PBE0-D3(BJ) run on gas-phase reaction Bi(SH)3 → Bi(SH)2 + SH finished: Bi-L bond length in the reactant (L = leaving ligand, bound through S) = 2.518 angstrom, overall Wiberg-Mayer bond order between the leaving ligand and the rest of the complex = 0.92, k_rel (relaxed force constant) of the bond undergoing dissociation = 160 N/m, net charge on the dissociating ligand in the undissociated reactant from Bader analysis = -0.40 e, vertical bond dissociation energy, electronic energy only = 249 kJ mol⁻¹
PBE0-D3(BJ) run on gas-phase reaction BiMe2(SH) → BiMe2 + SH finished: Bi-L bond length in the reactant (L = leaving ligand, bound through S) = 2.528 angstrom, overall Wiberg-Mayer bond order between the leaving ligand and the rest of the complex = 0.92, k_rel (relaxed force constant) of the bond undergoing dissociation = 161 N/m, net charge on the dissociating ligand in the undissociated reactant from Bader analysis = -0.43 e, vertical bond dissociation energy, electronic energy only = 266 kJ mol⁻¹